When Sc3Ru2Sn (P4/mmm) is calculated with r2SCAN, the theoretical E_gap is 0.0 eV. When Mg2SnVO6 (P1) is calculated with r2SCAN+U, the hull distance is 52 meV per atom, the ρ_calc is 4.97 g/cm^3 and the heat of formation with spin-orbit effects included is -2.524 eV atom⁻¹.